Simulation summary

Compound & Case & Method & Remark & IR band intensity per simulation cell (electric field along the surface normal) [km/mol] \\
\hline
(101)-oriented alpha-cristobalite SiO2 with 4.9 Q3 Si-OH surface sites per nm² & band of the Hf-Cl stretch of Cl bonded to Hf (one mode per cell) at the reacting site after the step Zn-O-H* + HfCl4 → Zn-O-HfCl3* + HCl (earlier: ZnMe2 binds at O-H and loses Me as CH4, then H2O replaces the grafted group's Me with OH, releasing CH4), 1.6 nm² cell & rev-vdW-DF2 & not checked against measurements; the product may have lower forms; less sure, as it couples to atoms that were held & 2.2 \\